First-principles data

Compound	Space group	Case	Method	Remark	Result	experiment
Zn3AsClI2	Pm	-	GGA-PBEsol	-	average electron effective mass 0.17 m_0	-
hexagonal HfB2	-	+2.25% (10-10) biaxial strain	HSE	-	electronic density of states near the Fermi level (within about 0.2 eV) 0.089 states/eV per atom; strain energy Es 19.25 meV/atom; mean in-plane stress σ∥ (positive = tensile) 13.31 GPa	-
CuAuIn2S4	I-4	-	r²SCAN	-	E_f -0.5 eV per atom	-
InGa2P2As	P1	-	PET-OMAD-S+D3(BJ) (machine-learned potential)	-	E_f -0.3 eV per atom	-
TiTaGaC	P-3m1	-	r²SCAN	-	minimum optical phonon frequency ω_min at the Γ point (imaginary modes negative) 78.39 cm⁻¹	-
FrRbK2OCl2	I4mm	-	HSE	-	E_f -1.6 eV per atom	-
Mn6Ga2SnSi3	Cmmm	-	MACE-MPA-0 (machine-learned potential)	-	bulk elastic modulus 108 GPa	-
NaBaHgBi	F-43m	-	GGA-PBEsol	-	G_Hill 12.11 GPa; modulus of elasticity (Hill average) 31.73 GPa; elastic constant C11 46.52 GPa; elastic constant C12 18.42 GPa; elastic constant C44 10.97 GPa	-
TaBS	R-3m	at the lattice parameters of TaBSe	r²SCAN+D3(BJ)	-	computed energy gap 0.0 eV	-
BaNiSn3	I4mm	+2% biaxial strain in the (001) plane, other dimensions held	HSE	-	minimum optical phonon frequency ω_min at the Γ point (imaginary modes negative) 72.73 cm⁻¹	-
Nb2Pt	I4/mcm	+1.6% (001) biaxial strain	HISS+SOC	-	computed energy gap 0.0 eV	unstrained Nb2Pt (P42/mnm): band gap 0 eV (a metal, no gap)
MoAs	P-6m2	uniaxial [0001] strain of -2%	optB86b-vdW	-	average volume per atom 16 Å^3/atom	-
InGa3N4	Pm	-	GGA-PBEsol	-	E_f -0.4 eV per atom	-
Pt3Zn5	Cmmm	-	GGA-PBEsol	-	electronic density of states near the Fermi level (within about 0.2 eV) 0.244 states/eV per atom; G_Hill 61.98 GPa; modulus of elasticity (Hill average) 166.3 GPa; isotropic Poisson ratio (VRH) 0.341; longitudinal wave speed cL in a polycrystal 4.354 km/s; transverse sound velocity vt of the polycrystalline aggregate 2.137 km/s	-
Na2Li2HfO4	C2/m	-	LDA	-	E_f -2.7 eV per atom	-
YNb3Al8	R3m	-	GGA-PBEsol	without LO-TO splitting	ω_max(Γ) 522 cm⁻¹	-
Ti2N2O	I4/mmm	-	vdW-DF3-opt1	without LO-TO splitting	ω_max(Γ) 774 cm⁻¹	-
Ru2Pt3Ag	P4/mmm	-	r²SCAN-L	-	computed energy gap 0.0 eV	-
Ba6NaCd2In3	Immm	-	N12	-	electronic density of states near the Fermi level (within about 0.4 eV) 0.829 states/eV per atom	-
H2Pb2SOI2	Cm	-	r²SCAN	-	average electron effective mass 0.37 m_0	-
TiNbGaAl	Pmmm	-	rMS-RPBEl	-	E_f -0.4 eV per atom	-
CdAlBiTe	R3m	-	r²SCAN	-	computed Eg^dir 0.376 eV	-
Cs2TlCl3	Immm	+0.75% (001) biaxial strain	r²SCAN	-	minimum optical phonon frequency ω_min at the Γ point (imaginary modes negative) -51.21 cm⁻¹	-
TiPd2Sn	P4/mmm	-	vdW-DF-cx	-	electronic density of states near the Fermi level (within about 0.2 eV) 0.355 states/eV per atom; mean carrier speed at the Fermi energy 5.264 10⁵ m/s	-
Cd2HgTe3	Cmc21	-	HSE	-	computed energy gap 1.0 eV	-
CsKSn2O3	C2	-	r²SCAN+rVV10	-	average volume per atom 23 Å^3/atom	-
KSrP	F-43m	-	vdW-DF2	-	minimum optical phonon frequency ω_min at the Γ point (imaginary modes negative) 129.1 cm⁻¹	-
TlF	P4/nmm	1.5 GPa	vdW-DF3-opt2	-	minimum optical phonon frequency ω_min at the Γ point (imaginary modes negative) 39.22 cm⁻¹	-
Sc3Pd	Immm	-	PET-OMat-S (machine-learned potential)	-	Γ-point frequency of the computational cell's topmost phonon branch 237.6 cm⁻¹	-
chalcopyrite AgGaSe2	I-42d	-	MS-PBEl	-	computed energy gap 0.5 eV	band gap 1.83 eV
Ga2Ge	C2/m	-	LDA	doubtful: it includes the strain energy of another functional's geometry	E_f 0.1 eV per atom	-
Zr2Al	I4/mcm	-	HISS	-	minimum optical phonon frequency ω_min at the Γ point (imaginary modes negative) 120.5 cm⁻¹	-